First-principles data

Task: estimate the hybrid DFT (HSE06) result for the (001) surface of CaZnAs in C2/m (12.7 Å film).
Answer: E_vac − E_CBM 2.34 eV

Q: What does HISS give for a (11-20)-oriented surface of rhombohedral CdAlSbS in R3m, no. 160 (8.5 Å thick)?
A: The E_vac − E_CBM is 3.54 eV.

Task: estimate the r2SCAN+rVV10 result for a freestanding sheet of monoclinic PdCuBr6 in C2/m, no. 12 (2 ML).
Answer: E_vac − E_CBM 6.11 eV

Q: What does r2SCAN+D3(BJ) give for a freestanding sheet of triclinic ReSTe in P-1, no. 2 (layer number N = 1)?
A: The E_vac − E_CBM is 4.12 eV.